Formula, Case, Theory, Remark, Result
ZnSnO3 (amorphous), "reaction Sn-O + H2 → Sn-H + H-O of one molecule with one Sn-O bond, one representative site: d(Sn–O) = 2.09 Å, attacked Sn neighbors 6 O, leaving O neighbors 2 Sn + 1 Zn, ∠Sn–O–X = 98°, 108° from this bond", PBE0-D3(BJ) on r2SCAN+rVV10 geometries, "barely checked against measurements; a learned potential made the glass; other bonds change too; probably about 0.2 eV too low, to judge by coupled cluster on molecules; the search is unsure in glasses with a metal; reducing the cations instead may be far more favourable", energy of the transition state with respect to the separated reactants (free molecule and glass) 2.18 eV; transition-state energy above the molecule's lowest state beside the bond 1.39 eV
amorphous HfO2, "reaction Hf-O + H2S → Hf-SH + H-O of one molecule with one Hf-O bond, at one 2.12 Å bond picked for a low transition state, with the attacked Hf bonded to 7 O, and the leaving O to 3 Hf at angles of 103° and 141° to the bond", rev-vdW-DF2 on r2SCAN+rVV10 geometries, "barely checked against measurements; a learned potential made the glass; other bonds change too; probably about 0.2 eV too low, to judge by coupled cluster on molecules; the search is unsure in glasses with a metal; the attacked bond doesn't fully break; a higher saddle may lie on the way", energy of the transition state with respect to the separated reactants (free molecule and glass) 1.37 eV; transition-state energy above the molecule's lowest state beside the bond 0.90 eV
Ge(100)-(2×1) passivated with one H per dimer atom (two per dimer), "etch step (*Ge)2GeI2 + I(g) → (*Ge)GeI3 + *Ge• (I• breaking the Ge-Ge back bond; once the site has reacted with 1 HI), 1.28 nm² supercell", RPBE//r2SCAN+rVV10, r2SCAN+rVV10 missed its lab check on barriers; a structure isn't fully relaxed; its electronic state is in doubt; semilocal DFT tends to lower or remove radicals' barriers; the saddle may be that of another motion; without the halogen atom's spin-orbit coupling, E_TS relative to the separated reactants -0.14 eV
GeS2 (amorphous), "reaction S-S + H2O → S-OH + H-S of one molecule with one S-S bond, single S–S bond (2.06 Å) chosen for a low TS energy, attacked S with 1 S and 1 Ge neighbours, leaving S with 1 S and 1 Ge neighbours at an angle of 100° to the bond", r2SCAN on r2SCAN+rVV10 geometries, "barely checked against measurements; a learned potential made the glass; other bonds change too; probably about 0.2 eV too low, to judge by coupled cluster on molecules; the highest of 2 saddles", energy of the transition state with respect to the separated reactants (free molecule and glass) 1.85 eV; transition-state energy above the molecule's lowest state beside the bond 2.15 eV
amorphous hydrogenated silicon carbonitride (a-SiCN:H) containing 21 at.% hydrogen (Si46N32C26H28 model), "reaction Si-N + H2 → Si-H + H-N of one molecule with one Si-N bond, attack on Si bonded to 3 N and 1 C, at one 1.87 Å bond chosen for a low-energy TS, the leaving N linking 3 Si with angles of 108° and 133° to that bond", rev-vdW-DF2 on r2SCAN+rVV10 geometries, "barely checked against measurements; the glass is a bond-switching model; this glass's gap and easiest reactions may be those of defects; probably about 0.2 eV too low, to judge by coupled cluster on molecules", energy of the transition state with respect to the separated reactants (free molecule and glass) 1.36 eV; transition-state energy above the molecule's lowest state beside the bond 0.25 eV
clean (2×2)-reconstructed InN(0001) with indium adatoms, "reaction HCl(g) → Cl* + H* (dissociative adsorption; Cl goes to the In adatom and H to the In rest atom) at an adatom and the nearest rest atom (bare In and bare In), 1.30 nm² supercell", HSE06-D3(BJ)//r2SCAN+rVV10, r2SCAN+rVV10 missed its lab check on barriers; a barrierless path may exist; the path was followed in a higher electronic state, TS energy vs. separated reactants -0.03 eV
hydroxyl-covered β-Ga2O3(010) surface bearing 5.8 terminal and 5.8 bridging OH groups nm⁻², "reaction O-GaEt2* + O3 → O-GaEt(CH2CH2-OOOH)* (oxidant's insertion; following O-H* + GaEt3 → O-GaEt2* + C2H6; the grafted Ga is bonded to one O and one OH of the surface), 1.37 nm² supercell", ωB97M-V//r2SCAN+rVV10, not checked against measurements; a higher saddle may lie on the way; a lower path may exist; one determinant describes ozone poorly, TS energy vs. separated reactants 0.55 eV; reverse activation barrier E_a(rev) 2.99 eV
"amorphous Si40C44H60 (SiC:H, [H] = 42 at.%)", "reaction Si-Si + CH3OH → Si-OCH3 + H-Si of one molecule with one Si-Si bond, at one 2.4 Å Si–Si bond chosen for both a low-energy transition state and a low-energy product, with the attacked Si bonded to 3 C and 1 Si and the leaving Si bonded to 3 C and 1 Si at 96°, 101° and 118° to the bond", rev-vdW-DF2 on r2SCAN+rVV10 geometries, "barely checked against measurements; the glass is a bond-switching model; probably about 0.2 eV too low, to judge by coupled cluster on molecules", energy of the transition state with respect to the separated reactants (free molecule and glass) 1.22 eV; transition-state energy above the molecule's lowest state beside the bond 1.63 eV
organosilicate glass (SiCOH) with one methyl group to each Si (modelled as Si22C22O33H66), "reaction Si-O + H2S → Si-SH + H-O of one molecule with one Si-O bond, at one 1.61 Å bond picked as typical, with the attacked Si bonded to 3 O and 1 C, and the leaving O to 2 Si at an angle of 149° to the bond", PBE0-D3(BJ) on r2SCAN+rVV10 geometries, "barely checked against measurements; the glass is a bond-switching model; probably about 0.2 eV too low, to judge by coupled cluster on molecules; a higher saddle may lie on the way", energy of the transition state with respect to the separated reactants (free molecule and glass) 1.77 eV; transition-state energy above the molecule's lowest state beside the bond 2.22 eV
"SiCO glass without hydrogen (carbon content 9 at.%, represented by Si42C10O64)", "reaction Si-O + CH3OH → Si-OCH3 + H-O of one molecule with one Si-O bond, for one reaction site picked to give a low-energy product, where O joining 2 Si at 125° is displaced from Si bonded to 3 O and 1 C, breaking a 1.68 Å bond", PBE0-D3(BJ) on r2SCAN+rVV10 geometries, "barely checked against measurements; the glass is a bond-switching model; probably about 0.2 eV too low, to judge by coupled cluster on molecules", energy of the transition state with respect to the separated reactants (free molecule and glass) -0.32 eV; transition-state energy above the molecule's lowest state beside the bond 0.24 eV
amorphous Si4O5N2, "reaction Si-O + HBr → Si-Br + H-O of one molecule with one Si-O bond, lowest found in a search over such bonds", r2SCAN on r2SCAN+rVV10 geometries, "barely checked against measurements; a learned potential made the glass; probably about 0.2 eV too low, to judge by coupled cluster on molecules", energy of the transition state with respect to the separated reactants (free molecule and glass) 0.28 eV
low-density SiO2 glass, "reaction Si-O + NH3 → Si-NH2 + H-O of one molecule with one Si-O bond, one bond chosen as representative, 1.61 Å long, coordination 4 O at the attacked Si and 2 Si at the leaving O, angle at that O 146°", r2SCAN on r2SCAN+rVV10 geometries, "barely checked against measurements; the glass is a bond-switching model; probably about 0.2 eV too low, to judge by coupled cluster on molecules", energy of the transition state with respect to the separated reactants (free molecule and glass) 1.90 eV
CaMgSi2O6 (amorphous), "reaction Si-O + NH3 → Si-NH2 + H-O of one molecule with one Si-O bond, one representative site: d(Si–O) = 1.68 Å, attacked Si neighbors 4 O, leaving O neighbors 2 Si + 1 Ca, ∠Si–O–X = 89°, 124° from this bond", r2SCAN on r2SCAN+rVV10 geometries, "barely checked against measurements; a learned potential made the glass; other bonds change too; probably about 0.2 eV too low, to judge by coupled cluster on molecules; the search is unsure in glasses with a metal; the highest of 2 saddles; includes a lasting rearrangement of the glass", energy of the transition state with respect to the separated reactants (free molecule and glass) 2.31 eV
TiO2 (amorphous), "reaction Ti-O + CH3OH → Ti-OCH3 + H-O of one molecule with one Ti-O bond, lowest obtained in a survey of bonds of the same type", rev-vdW-DF2 on r2SCAN+rVV10 geometries, "barely checked against measurements; a learned potential made the glass; probably about 0.2 eV too low, to judge by coupled cluster on molecules; the search is unsure in glasses with a metal; the molecule may have easier ways to react; the attacked bond doesn't fully break", energy of the transition state with respect to the separated reactants (free molecule and glass) 0.31 eV
Al2SiO5 (amorphous), "reaction Al-O + NH3 → Al-NH2 + H-O of one molecule with one Al-O bond, one 1.72 Å bond screened for low saddle-point and product energies, nearest neighbours 4 O for the attacked Al and 2 Al for the leaving O, whose bond angle is 169°", PBE0-D3(BJ) on r2SCAN+rVV10 geometries, "barely checked against measurements; a learned potential made the glass; other bonds change too; probably about 0.2 eV too low, to judge by coupled cluster on molecules; the search is unsure in glasses with a metal; the attacked bond doesn't fully break", energy of the transition state with respect to the separated reactants (free molecule and glass) -0.44 eV
WO3 (amorphous), "reaction W-O + H2S → W-SH + H-O of one molecule with one W-O bond, one bond chosen as representative, 1.81 Å long, coordination 4 O at the attacked W and 2 W at the leaving O, angle at that O 124°", rev-vdW-DF2 on r2SCAN+rVV10 geometries, "barely checked against measurements; a learned potential made the glass; its cells are open ones, with large voids; probably about 0.2 eV too low, to judge by coupled cluster on molecules; the search is unsure in glasses with a metal; the attacked bond doesn't fully break", energy of the transition state with respect to the separated reactants (free molecule and glass) 0.74 eV; transition-state energy above the molecule's lowest state beside the bond 1.16 eV
amorphous SnO2, "reaction Sn-O + HBr → Sn-Br + H-O of one molecule with one Sn-O bond, at one 2.05 Å bond picked as typical, with the attacked Sn bonded to 6 O, and the leaving O to 3 Sn at angles of 102° and 130° to the bond", r2SCAN on r2SCAN+rVV10 geometries, "barely checked against measurements; a learned potential made the glass; other bonds change too; probably about 0.2 eV too low, to judge by coupled cluster on molecules; the search is unsure in glasses with a metal; includes a lasting rearrangement of the glass", energy of the transition state with respect to the separated reactants (free molecule and glass) 5.38 eV
Nb2O5 (amorphous), "reaction Nb-O + H2S → Nb-SH + H-O of one molecule with one Nb-O bond, one scissile bond of 2.01 Å selected for a low-lying transition state, with 5 O around the target Nb and 2 Nb around the leaving O, whose other bond is at 151° to it", PBE0-D3(BJ) on r2SCAN+rVV10 geometries, "barely checked against measurements; a learned potential made the glass; other bonds change too; probably about 0.2 eV too low, to judge by coupled cluster on molecules; the search is unsure in glasses with a metal; the attacked bond doesn't fully break", energy of the transition state with respect to the separated reactants (free molecule and glass) 0.14 eV; transition-state energy above the molecule's lowest state beside the bond 0.46 eV
7 at.% F-doped silica glass (SiOF) modeled as Si36F8O68, "reaction Si-F + H2S → Si-SH + HF of one molecule with one Si-F bond, lowest obtained in a survey of bonds of the same type", r2SCAN on r2SCAN+rVV10 geometries, "barely checked against measurements; the glass is a bond-switching model; probably about 0.2 eV too low, to judge by coupled cluster on molecules", energy of the transition state with respect to the separated reactants (free molecule and glass) 1.75 eV
"borosilicate glass (Si30B8O72 model, Si:B = 15:4)", "reaction Si-O + H2 → Si-H + H-O of one molecule with one Si-O bond, one bond chosen as representative, 1.63 Å long, coordination 4 O at the attacked Si and 2 Si at the leaving O, angle at that O 124°", r2SCAN on r2SCAN+rVV10 geometries, "barely checked against measurements; the glass is a bond-switching model; probably about 0.2 eV too low, to judge by coupled cluster on molecules", energy of the transition state with respect to the separated reactants (free molecule and glass) 2.77 eV; transition-state energy above the molecule's lowest state beside the bond 2.80 eV
"amorphous SiOCN (hydrogen content 11 at.%, cell composition Si40O40N18C10H14)", "reaction Si-N + H2S → Si-SH + H-N of one molecule with one Si-N bond, cleavage of one typical 1.74 Å bond between the attacked Si (bonded to 2 O, 2 N) and N (bonded to 3 Si, at 107° and 124° to the cleaved bond)", r2SCAN on r2SCAN+rVV10 geometries, "barely checked against measurements; the glass is a bond-switching model; probably about 0.2 eV too low, to judge by coupled cluster on molecules", energy of the transition state with respect to the separated reactants (free molecule and glass) 2.52 eV; transition-state energy above the molecule's lowest state beside the bond 2.81 eV
"fluorinated bixbyite In2O3(111), with 3.4 F per nm²", "ligand transfer F* + Al(C2H5)3 → C2H5* + AlF(C2H5)2, which hands C2H5 to a top In atom (originally bonded to 3 O and 3 F), 1.78 nm² cell", rev-vdW-DF2//r2SCAN+rVV10, r2SCAN+rVV10 missed its lab check on barriers; a higher saddle may lie on the way; a lower path may exist; the barrier may be largely the molecule's release from another site, E_TS relative to the separated reactants -0.41 eV; transition-state energy relative to the adsorbed products 1.90 eV
LaAlO3 (amorphous), "reaction La-O + H2 → La-H + H-O of one molecule with one La-O bond, one representative site: d(La–O) = 2.5 Å, attacked La neighbors 8 O, leaving O neighbors 1 Al + 3 La, ∠La–O–X = 92°, 98°, 104° from this bond", r2SCAN on r2SCAN+rVV10 geometries, "barely checked against measurements; a learned potential made the glass; other bonds change too; probably about 0.2 eV too low, to judge by coupled cluster on molecules; the search is unsure in glasses with a metal; leaves out any barrier to the bond's final parting; includes a lasting rearrangement of the glass", energy of the transition state with respect to the separated reactants (free molecule and glass) 1.96 eV
amorphous Al3O3N, "reaction Al-N + NH3 → Al-NH2 + H-N of one molecule with one Al-N bond, lowest found in a search over such bonds", r2SCAN+rVV10, "barely checked against measurements; a learned potential made the glass; probably about 0.2 eV too low, to judge by coupled cluster on molecules; the search is unsure in glasses with a metal; the molecule may have easier ways to react", energy of the transition state with respect to the separated reactants (free molecule and glass) 1.10 eV